DFT results

Al4Hf2ZrC6 [R3m], Pb_Al (site 3 of 4), 1 of 16 replaced
functional: r2SCAN+SOC
remark: doubtful: it includes the strain energy of another functional's geometry
substitution energy: 3.9 eV

Ba2RhAuN [P4/mmm]
functional: DFT-LDA
volume: 23 Å³ per atom